NaCuI2 in R-3m by DFT (PBEsol) → electron effective mass 0.39 m_e
Y3AlO6 in Cm by DFT (PBEsol) → electron effective mass 0.44 m_e
Zr2S3Se in P3m1 by r2SCAN+rVV10 → electron effective mass 0.65 m_e
Al2SeS in R3m, external pressure of 1.5 GPa by PBE+D3(BJ) → electron effective mass 0.44 m_e
kyanite (Al2SiO5) in P-1, under uniaxial strain of -3% in the [001] direction by r2SCAN meta-GGA → electron effective mass 0.42 m_e
zinc-blende aluminum monophosphide in F-43m, under biaxial strain of -1.6% in the (111) plane by GLLB-SC → electron effective mass 0.33 m_e
Ga3P2As in P3m1, [1-100]–[0001] shear strain: +3.6% by DFT (PBEsol) → electron effective mass 0.18 m_e
Li2MnO2F in Cc, under biaxial strain of +1% in the (001) plane by DFT (PBEsol) (remark: doubtful: the gap is so narrow that the bands may be inverted) → electron effective mass 0.61 m_e
Sr2ZrHfO6 in Amm2 by DFT-LDA → electron effective mass 0.65 m_e
TaSbO5 in I4mm, at 7.5 GPa by DFT (PBE) (remark: doubtful) → electron effective mass 1.32 m_e
ScIn2GaO6 in R3, under biaxial strain of -1% in the (0001) plane by DFT-LDA → electron effective mass 0.28 m_e
WMoS2Se2 in Pm by PBE+D3(BJ) (remark: doubtful) → electron effective mass 0.53 m_e